DFT results

| Crystal | Space group | Method | Remark | Result |
|---|---|---|---|---|
| Zn2Sn2As3P | C2, no. 5 | r2SCAN meta-GGA | - | mean bond length at the As site for 4-fold coordination 2.542 angstrom; mean bond length at the P site for 4-fold coordination 2.459 angstrom |
| In6Ga6P9SbAs2 | Pm, no. 6 | DFT (PBEsol) | - | mean bond length at the As site for 4-fold coordination 2.540 angstrom; mean bond length at the Sb site for 4-fold coordination 2.663 angstrom |
| In3GaAs2P2 | Amm2, no. 38 | DFT (PBEsol) | - | mean bond length at the As site for 4-fold coordination 2.576 angstrom |
| InGaAlSbAs2 | Pm, no. 6 | r2SCAN meta-GGA | - | mean bond length at the As site for 4-fold coordination 2.553 angstrom; mean bond length at the Sb site for 4-fold coordination 2.669 angstrom |
| Ga2Al2As3P | Fmm2, no. 42 | DFT (PBE) | - | mean bond length at the As site for 4-fold coordination 2.478 angstrom |
| Ga3AsP2O12 | C2, no. 5 | r2SCAN meta-GGA | doubtful: two programs disagree under PBEsol | mean bond length at the As site for 4-fold coordination 1.683 angstrom |
| GaAl3PSb2As | Pm, no. 6 | r2SCAN meta-GGA | - | mean bond length at the As site for 4-fold coordination 2.473 angstrom; mean bond length at the Sb site for 4-fold coordination 2.644 angstrom |
| GaAl5PAs5 | Pm | DFT (PBE) | - | mean bond length at the As site for 4-fold coordination 2.477 angstrom |
| Al4PSbAs2 | Cm, no. 8 | DFT (PBE) | - | mean bond length at the As site for 4-fold coordination 2.494 angstrom; mean bond length at the Sb site for 4-fold coordination 2.631 angstrom |
| Si2As3PO14 | P1 | DFT (PBEsol) | - | mean bond length at the As site for 4-fold coordination 1.699 angstrom |
| MnSnAs2O8 | C2/m, no. 12 | DFT (PBE) | - | mean bond length at the As site for 4-fold coordination 1.730 angstrom |
| In5GaPAs5 | Cm, no. 8 | DFT (PBE) | - | mean bond length at the As site for 4-fold coordination 2.647 angstrom |
| GaAlSbAs | I212121, no. 24 | DFT (PBEsol) | - | mean bond length at the As site for 4-fold coordination 2.472 angstrom |
| In3Ga3AsP4Sb | Pm | DFT (PBE) | - | mean bond length at the As site for 4-fold coordination 2.575 angstrom; mean bond length at the P site for 4-fold coordination 2.515 angstrom |
| Al3AsP2O12 | C2 | DFT (PBE) | - | mean bond length at the As site for 4-fold coordination 1.705 angstrom; mean bond length at the P site for 4-fold coordination 1.539 angstrom |
| Y3TlZnAs2P2 | Cmm2, no. 35 | DFT (PBE) | - | mean bond length at the As site for 4-fold coordination 2.756 angstrom |